DFT-r2SCAN gives an In atom (neighbours O at 2.09, 2.10, 2.15, 2.18 and 2.27 Å; nearest metal Ga at 3.15 Å; 2.42 Å from the defect) at an O vacancy (charge +1; the missing O was bonded to 2 In and 2 Zn; nearest metals Zn at 1.8 Å, In at 2.0 Å, Zn at 2.1 Å, In at 2.4 Å and Ga at 3.4 Å) in amorphous phase of InGaZnO4 (270 K/ps quench) (remark: not checked against measurements; a learned potential made the glass; it may ionize in a larger cell; this method's Ga and In couplings were 30 to 70% too small in two measured radicals; the isotropic part lacks core polarization; this form is never the stable one in HSE06) an isotropic hyperfine constant A_iso of ¹¹⁵In of 243 MHz, a principal hyperfine parameter Aii of ¹¹⁵In (smallest in magnitude) of 239 MHz, a ¹¹⁵In hyperfine coupling tensor principal component (intermediate in magnitude) of 241 MHz and a principal ¹¹⁵In hyperfine coupling constant of greatest magnitude of 250 MHz.